Calculated properties

* LaFe2AsN [Cmcm], (100) surface, 3.8 Å film: PET-OMat-S (machine-learned potential) surface energy per unit area 1.3 J/m²
* M'-YTaO4 [P2/c], neutral Y vacancy, 24-atom cell: DFT (PBEsol) net spin magnetisation per cell 3 Bohr magnetons, highest spin magnetic moment among all atomic sites 0.557 Bohr magnetons
* tetragonal gamma-lithium metaaluminate: revTPSS calculated band gap Eg 4.8 eV
* (112̄0)-oriented Mg₂SSe surface [R3̄m], 5.6 Å film: DFT (PBEsol) mean NN distance 2.577 Å, film thickness t from the outermost nuclear positions 3.957 Å, minimum nearest-neighbour distance 2.510 Å
* (112̄0)-oriented O3-potassium chromium disulfide surface, 5.4 Å film: r2SCAN meta-GGA surface energy per unit area 0.8 J/m²
* O1-nickel(IV) oxide [P3̄m1], freestanding sheet, 1 layer: DFT-LDA formation energy from the elements -0.9 eV per atom
* (100)-oriented Ni₃Sb surface [Pmmn], 4.3 Å film: PET-OMat-S (machine-learned potential) surface energy per unit area 1.2 J/m²
* rock-salt SnSe [Fm-3m], (110) surface, 10.5 Å film: DFT (PBEsol) (remark: doubtful) vacuum work function 4.1 eV; vs experiment: SnSe (Pnma): work function 3.9 eV
* WTiSe4, sheet: WC vacuum work function 5.5 eV
* TaVC [P3̄m1], Mo_V, 1 in 8: DFT (PBEsol) DOS within ~0.4 eV of EF 0.448 states/eV per atom
* (010)-oriented CoCuAl₂ surface [Pmc2₁], 15.3 Å film: DFT (PBE) vacuum work function 4.5 eV
* C16 Zr₂Ni [I4/mcm]: DFT (PBE) DOS within ~0.2 eV of EF 1.088 states/eV per atom
* TaGa₂Al, slab model of the (100) surface, about 8 Å thick, with In for the outermost Al: DFT (PBEsol) mean NN distance 2.711 Å, thickness between the outermost atoms 6.364 Å, nearest-neighbour separation between a substitutional atom and the host film 2.867 Å
* TiSnS₂Se₂, freestanding sheet: r2SCAN meta-GGA lattice constant a 3.615 Å, unit-cell parameter b 6.429 Å, mean NN distance 2.519 Å, thickness between the outermost atoms 2.964 Å, Ti–neighbour distance averaged over the 6 closest atoms 2.531 Å
* GaAl₅N₆ [Cm], neutral v_N (site 3 of 6), 36-atom cell, from the pure elements: DFT (PBE) E_form 5.8 eV
* Ga2AlN3 [Imm2], (010) surface, 14.2 Å film: DFT (PBE) (remark: doubtful: it includes the strain energy of another functional's geometry) surface energy per unit area 1.8 J/m²
* (112̄0)-oriented K₅Cl₃Br₂ surface [R3̄m], 9.0 Å film: AM05 EA 0.7 eV
* SiSn [P6̄m2]: r²SCAN+rVV10 maximum zone-centre phonon frequency ω_max of the modelled cell 446.5 1/cm
* Na6Mn2C2AsPO14 [Pm]: HSE06 hybrid DFT calculated band gap Eg 3.9 eV
* (101̄0)-oriented CaCdPb surface [P6̄2m], 6.7 Å film: DFT (PBEsol) surface energy per unit area 0.8 J/m²
* HfTiSi4 [P-1], Sc substituting for Hf, 1 in 6: DFT (PBE) DOS within ~0.4 eV of EF 0.262 states/eV per atom
* barium carbonate (BaCO₃) [Pnma], (001) slab, 13.3 Å film: PBE+D3 EA 0.4 eV
* Ge₉Si [R3m], P_Ge (site 8 of 9), 3.7% P: DFT-LDA calculated energy of the lowest unoccupied state relative to the highest occupied state 0.000 eV
* InAlSe₂Te [Cm], freestanding sheet, 2 layers: PBE+D3(BJ) cleavage energy Ecl 0.3 J/m²